Calculated properties

DFT-r2SCAN gives amorphous Ti64Ni36 (remark: a learned potential made the glass) a mass per unit volume of 5.90 g/cm3.
r²SCAN+rVV10 gives glassy Zr–Ba–O–N (31.7 at.% Zr, 5.6 at.% Ba, 50.2 at.% O and 12.5 at.% N) (remark: a learned potential made the glass) a mass per unit volume of 5.56 g/cm3.
r²SCAN+rVV10 predicts that glassy Al$_{27.3}$Zr$_{10.6}$O$_{62.1}$ (remark: a learned potential made the glass) has a mass per unit volume of 3.94 g/cm3.
a learned potential predicts that glassy AsSe (atomic ratio As:Se = 32:68) has a mass per unit volume of 4.240 g/cm3, a number density of 32.872 atoms/nm³ and an average coordination number Z of 2.324.
a learned potential predicts that amorphous Si76Al24 oxide has a mass per unit volume of 2.265 g/cm3, a number density of 67.854 atoms/nm³ and a mean coordination of the cations of 4.027.
r²SCAN+rVV10 gives amorphous Al86Nb9W5 oxide (remark: a learned potential made the glass) a density (d) of 3.767 g/cm3, a Young's modulus E of 141.235 GPa, an average cation coordination of 4.785, a mean bond length of 1.831 Å and an energy of formation ΔE$_{f}$ of -3.105 eV atom⁻¹.
a learned potential predicts that amorphous Si38Al33La29 oxynitride with 8% N has a mass per unit volume of 3.918 g/cm3, a number density of 72.367 atoms/nm³ and a mean coordination of the cations of 4.994.
r²SCAN+rVV10 gives glassy GeTeS (atomic ratio Ge:Te:S = 38:24:38) (remark: a learned potential made the glass) a mass per unit volume of 4.08 g/cm3.